Calculated properties

Compound, Space group, Case, Theory, Remark, Result, measured
rhombohedral Fe₂SeTe, R3̄m, -, PBEsol, doubtful, cell volume per atom 15.8 A^3/atom, -
orthorhombic Al₃N₄Sc, Pmm2, "neutral missing scandium atom (VSc), simulation box of 32 atoms", PBE, -, net spin magnetisation per cell 3.001 μB, -
tetragonal silica, I4̄m2, "bismuth at the silicon position (BiSi) (site 2 of 2), 10% Bi doping", PBEsol, -, theoretical widest DOS gap near the Fermi level EF 4.169 eV; theoretical energy of the lowest unoccupied state relative to the highest occupied state 0.587 eV, undoped SiO2 (phase not stated): band gap 9.0 eV (indirect)
triclinic CGe₂Si₂Sn, P1, "phosphorus at the carbon position (PC) (3-fold site), on 1 of 6 sublattice sites", LDA, -, "near-Fermi-level density of states (DOS, window half-width ≈ 0.4 eV) 0.153 states/eV per atom", -